formula & symmetry & measured & functional & result \\
\hline
FeNiTe & P$\bar{3}$m1 & - & LDA & elastic stiffness coefficient c$_{13}$ 20.62 GPa; elastic stiffness coefficient c$_{33}$ 59.06 GPa; elastic stiffness coefficient c$_{44}$ 18.02 GPa; maximum local spin moment 2.152 Bohr magnetons; magneto-crystalline anisotropy energy per atom (positive values indicate an easy axis) -0.019 meV/atom; magnetocrystalline anisotropy energy density (positive for an easy axis) -0.180 MJ/m³ \\
Cd$_{4}$Zn$_{4}$S$_{3}$Se$_{5}$ & P3m1 & - & PBEsol & elastic stiffness coefficient c$_{13}$ 41.36 GPa; elastic stiffness coefficient c$_{33}$ 113.1 GPa; elastic stiffness coefficient c$_{44}$ 16.55 GPa; ν$_{VRH}$ 0.348 \\
ScF$_{3}$ (scandium fluoride) & Pm$\bar{3}$m & - & PBEsol & elastic stiffness coefficient c$_{13}$ 84.97 GPa; elastic stiffness coefficient c$_{33}$ 120.4 GPa \\
Ca$_{3}$Lu$_{4}$O$_{9}$ & R3 & - & PBEsol & elastic stiffness coefficient c$_{13}$ 66.43 GPa; elastic stiffness coefficient c$_{33}$ 259.1 GPa; elastic stiffness coefficient c$_{44}$ 33.04 GPa; ν$_{VRH}$ 0.326 \\
Mg$_{2}$Zn$_{3}$STe$_{4}$ & R3m & - & LDA & elastic stiffness coefficient c$_{13}$ 32.79 GPa; elastic stiffness coefficient c$_{33}$ 84.43 GPa; elastic stiffness coefficient c$_{44}$ 15.82 GPa; ν$_{VRH}$ 0.334; polycrystalline longitudinal elastic wave velocity v$_{l}$ 4.024 km s⁻¹; polycrystalline shear wave velocity 2.009 km s⁻¹ \\
LiNbO3-type magnesium titanate & R3c & MgTiO3 (ilmenite structure, R-3): longitudinal speed of sound 8.38 km/s (polycrystal), transverse speed of sound 4.49 km/s (polycrystal) & PBEsol & elastic stiffness coefficient c$_{13}$ 97.77 GPa; elastic stiffness coefficient c$_{33}$ 265.2 GPa; elastic stiffness coefficient c$_{44}$ 73.33 GPa; ν$_{VRH}$ 0.289; polycrystalline longitudinal elastic wave velocity v$_{l}$ 8.487 km s⁻¹; polycrystalline shear wave velocity 4.626 km s⁻¹ \\
MnNi3Ga2 & P-3m1 & - & r²SCAN & elastic stiffness coefficient c$_{13}$ 85.95 GPa; elastic stiffness coefficient c$_{33}$ 297.7 GPa; elastic stiffness coefficient c$_{44}$ 39.45 GPa; maximum local spin moment 3.804 Bohr magnetons; ν$_{VRH}$ 0.381; polycrystalline longitudinal elastic wave velocity v$_{l}$ 5.046 km s⁻¹ \\
Rh$_{4}$Ni$_{3}$Ge & I4/mmm & - & PBEsol & elastic stiffness coefficient c$_{13}$ 227.3 GPa; elastic stiffness coefficient c$_{33}$ 288.9 GPa; elastic stiffness coefficient c$_{44}$ 150.1 GPa; maximum local spin moment 0.433 Bohr magnetons; ν$_{VRH}$ 0.338; polycrystalline longitudinal elastic wave velocity v$_{l}$ 5.729 km s⁻¹ \\
Mo3MnAl2C2 & P3m1 & - & PBEsol & elastic stiffness coefficient c$_{13}$ 143.2 GPa; elastic stiffness coefficient c$_{33}$ 344.5 GPa; elastic stiffness coefficient c$_{44}$ 136.6 GPa; maximum local spin moment 1.567 Bohr magnetons; ν$_{VRH}$ 0.250; polycrystalline longitudinal elastic wave velocity v$_{l}$ 7.188 km s⁻¹ \\
Sc2InS & R3m & - & PBEsol & elastic stiffness coefficient c$_{13}$ 56.48 GPa; elastic stiffness coefficient c$_{33}$ 148.6 GPa; elastic stiffness coefficient c$_{44}$ 53.98 GPa; ν$_{VRH}$ 0.256; polycrystalline longitudinal elastic wave velocity v$_{l}$ 5.449 km s⁻¹; polycrystalline shear wave velocity 3.122 km s⁻¹ \\
NbRhPtCu & I$\bar{4}$m2 & - & PBEsol & elastic stiffness coefficient c$_{13}$ 206.4 GPa; elastic stiffness coefficient c$_{33}$ 366.9 GPa; elastic stiffness coefficient c$_{44}$ 121.1 GPa; ν$_{VRH}$ 0.324; polycrystalline longitudinal elastic wave velocity v$_{l}$ 5.389 km s⁻¹; polycrystalline shear wave velocity 2.749 km s⁻¹ \\
Y$_{6}$MnSn$_{2}$ & P$\bar{6}$2m & - & PBEsol & elastic stiffness coefficient c$_{13}$ 47.63 GPa; elastic stiffness coefficient c$_{33}$ 68.73 GPa; elastic stiffness coefficient c$_{44}$ 40.44 GPa; maximum local spin moment 2.550 Bohr magnetons; ν$_{VRH}$ 0.277; polycrystalline longitudinal elastic wave velocity v$_{l}$ 4.116 km s⁻¹ \\
BaVNiAs$_{2}$ & I$\bar{4}$m2 & - & r²SCAN & elastic stiffness coefficient c$_{13}$ 49.05 GPa; elastic stiffness coefficient c$_{33}$ 92.05 GPa; elastic stiffness coefficient c$_{44}$ 33.91 GPa; maximum local spin moment 1.564 Bohr magnetons; ν$_{VRH}$ 0.277; polycrystalline longitudinal elastic wave velocity v$_{l}$ 4.303 km s⁻¹ \\
TaIr & I41/amd & - & PBEsol & elastic stiffness coefficient c$_{13}$ 221.6 GPa; elastic stiffness coefficient c$_{33}$ 396.8 GPa; elastic stiffness coefficient c$_{44}$ 112.9 GPa; ν$_{VRH}$ 0.349; polycrystalline longitudinal elastic wave velocity v$_{l}$ 4.670 km s⁻¹; polycrystalline shear wave velocity 2.251 km s⁻¹ \\
TaRuCo2 & I4/mmm & - & PBEsol & elastic stiffness coefficient c$_{13}$ 193.7 GPa; elastic stiffness coefficient c$_{33}$ 427.9 GPa; elastic stiffness coefficient c$_{44}$ 185.5 GPa; ν$_{VRH}$ 0.279; polycrystalline longitudinal elastic wave velocity v$_{l}$ 5.988 km s⁻¹; polycrystalline shear wave velocity 3.313 km s⁻¹ \\
CsLiTlBi & R3m & - & PBEsol & elastic stiffness coefficient c$_{13}$ 10.46 GPa; elastic stiffness coefficient c$_{33}$ 22.06 GPa; elastic stiffness coefficient c$_{44}$ 9.63 GPa; ν$_{VRH}$ 0.274; polycrystalline longitudinal elastic wave velocity v$_{l}$ 2.139 km s⁻¹; polycrystalline shear wave velocity 1.194 km s⁻¹ \\
Ti2MoSb & P4/mmm & - & PBEsol & elastic stiffness coefficient c$_{13}$ 99.70 GPa; elastic stiffness coefficient c$_{33}$ 301.0 GPa; elastic stiffness coefficient c$_{44}$ 70.24 GPa; ν$_{VRH}$ 0.311; polycrystalline longitudinal elastic wave velocity v$_{l}$ 5.666 km s⁻¹; polycrystalline shear wave velocity 2.970 km s⁻¹ \\
Fe$_{4}$Pd$_{4}$Ni & I4/mmm & - & PBEsol & elastic stiffness coefficient c$_{13}$ 180.0 GPa; elastic stiffness coefficient c$_{33}$ 226.4 GPa; elastic stiffness coefficient c$_{44}$ 83.65 GPa; maximum local spin moment 2.891 Bohr magnetons; ν$_{VRH}$ 0.377; polycrystalline longitudinal elastic wave velocity v$_{l}$ 5.134 km s⁻¹ \\
Rh3Co7 & P-6m2 & - & PBEsol & elastic stiffness coefficient c$_{13}$ 140.4 GPa; elastic stiffness coefficient c$_{33}$ 456.7 GPa; elastic stiffness coefficient c$_{44}$ 103.1 GPa; maximum local spin moment 1.798 Bohr magnetons; ν$_{VRH}$ 0.290 \\
K$_{2}$Na$_{2}$HgAs$_{2}$ & R$\bar{3}$m & - & PBEsol & elastic stiffness coefficient c$_{13}$ 10.47 GPa; elastic stiffness coefficient c$_{33}$ 44.45 GPa; elastic stiffness coefficient c$_{44}$ 2.24 GPa; ν$_{VRH}$ 0.358 \\
Ru$_{3}$Co$_{2}$Ni & P3m1 & - & r²SCAN & elastic stiffness coefficient c$_{13}$ 146.8 GPa; elastic stiffness coefficient c$_{33}$ 456.4 GPa; elastic stiffness coefficient c$_{44}$ 107.6 GPa; maximum local spin moment 2.016 Bohr magnetons; ν$_{VRH}$ 0.278; polycrystalline longitudinal elastic wave velocity v$_{l}$ 6.413 km s⁻¹ \\
YSeF (yttrium fluoroselenide) & P4/nmm & - & PBEsol & elastic stiffness coefficient c$_{13}$ 70.69 GPa; elastic stiffness coefficient c$_{33}$ 152.1 GPa; elastic stiffness coefficient c$_{44}$ 54.76 GPa; ν$_{VRH}$ 0.272; polycrystalline longitudinal elastic wave velocity v$_{l}$ 5.376 km s⁻¹; polycrystalline shear wave velocity 3.007 km s⁻¹ \\
AlGeO$_{3}$ & P$\bar{3}$1m & - & PBEsol & elastic stiffness coefficient c$_{13}$ 66.08 GPa; elastic stiffness coefficient c$_{33}$ 197.1 GPa; elastic stiffness coefficient c$_{44}$ 43.71 GPa; ν$_{VRH}$ 0.277; polycrystalline longitudinal elastic wave velocity v$_{l}$ 7.423 km s⁻¹; polycrystalline shear wave velocity 4.120 km s⁻¹ \\
In$_{4}$AlP$_{5}$ & I$\bar{4}$m2 & - & LDA & elastic stiffness coefficient c$_{13}$ 57.48 GPa; elastic stiffness coefficient c$_{33}$ 102.5 GPa; elastic stiffness coefficient c$_{44}$ 47.10 GPa; ν$_{VRH}$ 0.290; empirical-model Hv 5.389 GPa; polycrystalline longitudinal elastic wave velocity v$_{l}$ 5.220 km s⁻¹ \\
Mn$_{2}$PdNi$_{9}$ & P4/mmm & - & PBEsol & elastic stiffness coefficient c$_{13}$ 161.4 GPa; elastic stiffness coefficient c$_{33}$ 281.3 GPa; elastic stiffness coefficient c$_{44}$ 137.5 GPa; maximum local spin moment 3.090 Bohr magnetons; ν$_{VRH}$ 0.291 \\
Ba$_{2}$AuCu & R3m & - & PBEsol & elastic stiffness coefficient c$_{13}$ 8.51 GPa; elastic stiffness coefficient c$_{33}$ 21.72 GPa; elastic stiffness coefficient c$_{44}$ 4.53 GPa; ν$_{VRH}$ 0.314; polycrystalline longitudinal elastic wave velocity v$_{l}$ 2.225 km s⁻¹; polycrystalline shear wave velocity 1.158 km s⁻¹ \\
BaMgS$_{2}$O$_{8}$ & R$\bar{3}$ & - & PBEsol & elastic stiffness coefficient c$_{13}$ 37.52 GPa; elastic stiffness coefficient c$_{33}$ 66.09 GPa; elastic stiffness coefficient c$_{44}$ 39.51 GPa; ν$_{VRH}$ 0.239 \\
GaAlSb$_{2}$ & I$\bar{4}$2d & Al0.5Ga0.5Sb (alloy, F-43m): Knoop hardness 3.29 GPa (polycrystal) & PBEsol & elastic stiffness coefficient c$_{13}$ 38.78 GPa; elastic stiffness coefficient c$_{33}$ 80.93 GPa; elastic stiffness coefficient c$_{44}$ 38.33 GPa; ν$_{VRH}$ 0.260; empirical-model Hv 4.552 GPa; polycrystalline longitudinal elastic wave velocity v$_{l}$ 4.361 km s⁻¹ \\
Mg$_{2}$ZrRh & P4mm & - & PBEsol & elastic stiffness coefficient c$_{13}$ 59.47 GPa; elastic stiffness coefficient c$_{33}$ 76.11 GPa; elastic stiffness coefficient c$_{44}$ 58.62 GPa; ν$_{VRH}$ 0.281; polycrystalline longitudinal elastic wave velocity v$_{l}$ 4.650 km s⁻¹; polycrystalline shear wave velocity 2.565 km s⁻¹ \\
Li2RaSiS4 & I-42m & - & PBEsol & elastic stiffness coefficient c$_{13}$ 29.60 GPa; elastic stiffness coefficient c$_{33}$ 60.34 GPa; elastic stiffness coefficient c$_{44}$ 18.27 GPa; ν$_{VRH}$ 0.297; polycrystalline longitudinal elastic wave velocity v$_{l}$ 4.400 km s⁻¹; polycrystalline shear wave velocity 2.365 km s⁻¹ \\
Ti$_{2}$Fe$_{3}$Sb$_{2}$ & R3m & - & PBEsol & elastic stiffness coefficient c$_{13}$ 118.1 GPa; elastic stiffness coefficient c$_{33}$ 308.0 GPa; elastic stiffness coefficient c$_{44}$ 103.3 GPa; ν$_{VRH}$ 0.271; polycrystalline longitudinal elastic wave velocity v$_{l}$ 6.213 km s⁻¹; polycrystalline shear wave velocity 3.483 km s⁻¹ \\
FePt$_{5}$ & P$\bar{6}$2m & - & PBEsol & elastic stiffness coefficient c$_{13}$ 200.9 GPa; elastic stiffness coefficient c$_{33}$ 390.6 GPa; elastic stiffness coefficient c$_{44}$ 60.13 GPa; maximum local spin moment 3.261 Bohr magnetons; ν$_{VRH}$ 0.366; polycrystalline longitudinal elastic wave velocity v$_{l}$ 4.348 km s⁻¹ \\